## Co2Ge2TiZn in P-3m1
PBEsol results
theoretical energy gap: 0.0 eV

## wolframite-type InO4V in P2/c
PBEsol results
theoretical energy gap: 1.6 eV

## C2Hf in P6/mmm
HISS results
theoretical energy gap: 0.0 eV

## AsBi2Ga3 in P3m1
r2SCAN results
theoretical energy gap: 0.0 eV

## Ag2AuRbS2 in C2/m, -0.8% biaxial strain in the (010) plane
DD-RSH-CAM+SOC results
theoretical energy gap: 3.2 eV

## Al2As6Ga3In in Pmm2
r2SCAN results
theoretical energy gap: 1.0 eV

## Ac2Te6Tl3Y in C2/m
r2SCAN results
theoretical energy gap: 1.4 eV

## TiAl2 in Cmcm
LDA (VWN) results
theoretical energy gap: 0.0 eV

## GaBrI2 in C2/m, at 1.5 GPa
HISS+SOC results
theoretical energy gap: 3.5 eV

## AgGeHgNaSSe3 in P1, +2% biaxial strain in the (010) plane
r²SCAN+D3(BJ) results
theoretical energy gap: 0.5 eV

## Li2S3Si in Cmc21, at 2 GPa
DSH results
theoretical energy gap: 5.1 eV

## AgSSeTl in I212121
HISS+SOC results
theoretical energy gap: 0.5 eV

## ZrVNb2N4 in Pmm2
HSE06 results
theoretical energy gap: 0.0 eV

## CsK2Sb in Fm-3m, -1% biaxial strain in the (001) plane
HSE06 results
theoretical energy gap: 1.6 eV
lab value: CsK2Sb (cubic, Fm-3m): band gap = 1.0 eV (p-type photocathode)

## BaS3Sn in C2/m
HSEsol results
theoretical energy gap: 1.5 eV

## AgGa2NaTe4 in I-4, -2.25% biaxial strain in the (001) plane, other dimensions held
HSE06 results
theoretical energy gap: 1.8 eV